According to r2SCAN meta-GGA, hexagonal SnAlSc4N2 (space group P-6m2) has an ε1 at 633 nm of -0.02 and a dielectric loss factor ε″ at 633 nm wavelength of 14.